Within PBEsol, Al substituting for Sn (4-fold site) in SrMg2Sn2 (space group Cmme) (1 in 12) is found to have an electronic DOS in a window of about ±0.4 eV centered on the Fermi energy of 0.225 states/eV per atom.
Within SG4, Ti3Bi (space group Pm-3n) is found to have an electronic DOS in a window of about ±0.4 eV centered on the Fermi energy of 1.523 states/eV per atom.
Within vdW-DF-C09, Ta2CrPd9 (space group P4/mmm) is found to have an electronic DOS in a window of about ±0.4 eV centered on the Fermi energy of 0.508 states/eV per atom, a spin polarisation in the vicinity of the Fermi level of 44.33 % and a highest spin magnetic moment among all atomic sites of 3.667 Bohr magnetons.
A neutral Zn antisite on the Hf site (Zn(Hf)) (next to 8 Zn) in Hf4IrZn3 (space group Pmmm) (32 atoms/cell) was studied in PBEsol, where its electronic DOS in a window of about ±0.4 eV centered on the Fermi energy equals 0.543 states/eV per atom.
Within HSE12, substitutional N on the Se site (N(Se)) (3-fold site) in LaRh6Se8 (space group R-3) (sublattice concentration 1/16) is found to have an electronic DOS in a window of about ±0.4 eV centered on the Fermi energy of 0.306 states/eV per atom.
Within HSE06, substitutional B on the C site (B(C)) in Y4CTe2 (space group P-1) (sublattice concentration 1/5) is found to have an electronic DOS in a window of about ±0.4 eV centered on the Fermi energy of 0.489 states/eV per atom.
Substitutional Te on the Se site (Te(Se)) in Y3Se2 (space group P-3m1) (sublattice concentration 1/14) was studied in r2SCAN+SOC, where its electronic DOS in a window of about ±0.4 eV centered on the Fermi energy equals 0.673 states/eV per atom.
Within HSE06, Ti2Nb6GaB7 (space group Cm) (distant pair) is found to have an electronic DOS in a window of about ±0.4 eV centered on the Fermi energy of 0.229 states/eV per atom.
Substitutional Ni on the Co site (Ni(Co)) in Sc2Ru3Co (space group R-3m) (sublattice concentration 1/4) was studied in HSE06, where its electronic DOS in a window of about ±0.4 eV centered on the Fermi energy equals 0.463 states/eV per atom, its spin polarisation in the vicinity of the Fermi level equals -14.63 %, its cell spin magnetic moment equals 2.039 Bohr magnetons and its highest spin magnetic moment among all atomic sites equals 1.890 Bohr magnetons.
Within PBEsol, a neutral Ba vacancy in Ba2MgBiO6 (space group Fm-3m) (30-atom cell) is found to have an electronic DOS in a window of about ±0.4 eV centered on the Fermi energy of 0.870 states/eV per atom.
Substitutional Ru on the Rh site (Ru(Rh)) in CrRh3 (space group Pm-3m) (sublattice concentration 1/24) was studied in PBEsol, where its electronic DOS in a window of about ±0.4 eV centered on the Fermi energy equals 0.998 states/eV per atom, its spin polarisation in the vicinity of the Fermi level equals 31.82 % and its highest spin magnetic moment among all atomic sites equals 1.730 Bohr magnetons.
Pt substituting for Au in AuCu2In (space group I-4m2) (1 in 9) was studied in HISS, where its electronic DOS in a window of about ±0.4 eV centered on the Fermi energy equals 0.239 states/eV per atom.
Within r2SCAN+SOC, a neutral interstitial He atom (He(i)) in Y8PTe4Se3 (space group R-3m) (32 atoms/cell) is found to have an electronic DOS in a window of about ±0.4 eV centered on the Fermi energy of 0.389 states/eV per atom.
LaCoBN (space group P4/nmm) was studied in HSE06, where its electronic DOS in a window of about ±0.4 eV centered on the Fermi energy equals 0.104 states/eV per atom.
Within AM05, Nb3Te (space group Pm-3n) is found to have an electronic DOS in a window of about ±0.4 eV centered on the Fermi energy of 0.510 states/eV per atom.
Within PBEsol, substitutional Cu on the Fe site (Cu(Fe)) in V2MoFe (space group P4/mmm) (sublattice concentration 1/8) is found to have an electronic DOS in a window of about ±0.4 eV centered on the Fermi energy of 0.857 states/eV per atom.
A neutral Nb antisite on the Mo site (Nb(Mo)) in NbWMo2Si8 (space group I4/mmm) (24 atoms/cell) was studied in PBEsol, where its electronic DOS in a window of about ±0.4 eV centered on the Fermi energy equals 0.260 states/eV per atom.
Within r2SCAN-L, a neutral N vacancy in TiMoCN (space group P63mc) (32-atom cell) is found to have an electronic DOS in a window of about ±0.4 eV centered on the Fermi energy of 0.434 states/eV per atom, a spin polarisation in the vicinity of the Fermi level of 9.46 %, a cell spin magnetic moment of 7.875 Bohr magnetons and a highest spin magnetic moment among all atomic sites of 0.593 Bohr magnetons.
V substituting for Cr (4-fold site) in MgCr5Se8 (space group I-4m2) (1 in 10) was studied in SOGGA (remark: doubtful: the average over energy may be far from the value at the Fermi level itself, and can even change the other way), where its electronic DOS in a window of about ±0.4 eV centered on the Fermi energy equals 0.319 states/eV per atom and its spin polarisation in the vicinity of the Fermi level equals 93.50 %.
Within LDA, Cr4TiSe8 (space group P-3m1) is found to have an electronic DOS in a window of about ±0.4 eV centered on the Fermi energy of 0.572 states/eV per atom, a spin polarisation in the vicinity of the Fermi level of 54.92 % and a highest spin magnetic moment among all atomic sites of 2.791 Bohr magnetons.
Within r2SCAN+rVV10, Ni3InN (space group Pm-3m) is found to have an electronic DOS in a window of about ±0.4 eV centered on the Fermi energy of 0.395 states/eV per atom.
Al substituting for Ge (site 4 of 5) in Ge5Si2C (space group Pm) (10% Al) was studied in HSE06, where its electronic DOS in a window of about ±0.4 eV centered on the Fermi energy equals 0.140 states/eV per atom.
Ga substituting for Sb (8-fold site) in La3TiSb5 (space group P63/mcm) (1 in 20) was studied in PBEsol, where its electronic DOS in a window of about ±0.4 eV centered on the Fermi energy equals 0.439 states/eV per atom.
Within HSE06, a neutral Ga vacancy (4-fold site) in La2Pd4Ga3Al (space group P-4m2) (30-atom cell) is found to have an electronic DOS in a window of about ±0.4 eV centered on the Fermi energy of 0.562 states/eV per atom.
Within MS-PBEl, TaMoSSe3 (space group P3m1) is found to have an electronic DOS in a window of about ±0.4 eV centered on the Fermi energy of 0.345 states/eV per atom.
A neutral C antisite on the Si site (C(Si)) (site 11 of 11) in Ge4Si11C (space group Cm) (32 atoms/cell) was studied in LDA, where its electronic DOS in a window of about ±0.4 eV centered on the Fermi energy equals 0.061 states/eV per atom.
Sc5GeS5 (space group C2/m) was studied in PBEsol, where its electronic DOS in a window of about ±0.4 eV centered on the Fermi energy equals 0.216 states/eV per atom.
Within r2SCAN+SOC, substitutional Pb on the Ti site (Pb(Ti)) in B11 TiAu (space group P4/nmm) (sublattice concentration 1/16) is found to have an electronic DOS in a window of about ±0.4 eV centered on the Fermi energy of 0.566 states/eV per atom.
Within HSE06, substitutional Zr on the Ta site (Zr(Ta)) in TaCoNiAl (space group F-43m) (sublattice concentration 1/8) is found to have an electronic DOS in a window of about ±0.4 eV centered on the Fermi energy of 0.341 states/eV per atom, a spin polarisation in the vicinity of the Fermi level of -20.26 %, a cell spin magnetic moment of 17.07 Bohr magnetons and a highest spin magnetic moment among all atomic sites of 1.728 Bohr magnetons.
Within PBEsol, Cd substituting for Ga (site 7 of 7) in Ga7AlN5As3 (space group P1) (1 in 14) is found to have an electronic DOS in a window of about ±0.4 eV centered on the Fermi energy of 0.089 states/eV per atom.
Within HSE06, a neutral vacancy on the Zn sublattice (V(Zn)) (site 1 of 2) in Ca5Zn2Sb (space group Fmmm) (32 atoms/cell) is found to have an electronic DOS in a window of about ±0.4 eV centered on the Fermi energy of 0.685 states/eV per atom.
A neutral Hf antisite on the Si site (Hf(Si)) (next to 3 Hf, 1 Nb, 9 Si and 1 Ti) in Hf2TiNbSi8 (space group C222) (36 atoms/cell) was studied in r2SCAN, where its electronic DOS in a window of about ±0.4 eV centered on the Fermi energy equals 0.321 states/eV per atom.